Calculated properties

double perovskite Cs2NaInCl6, (001) biaxial strain, ε = +0.8%; PBEsol; lowest optical phonon at the zone centre (negative if imaginary) 15.08 cm⁻¹; mean electronic relative permittivity 2.952; long-wavelength refractive index (mean over directions) 1.718; birefringence (extraordinary less ordinary index) -0.001
NbOCl3 (P4_2/mnm, no. 136), (001) biaxial strain, ε = -2.4%; PBE0; calculated band gap 4.34 eV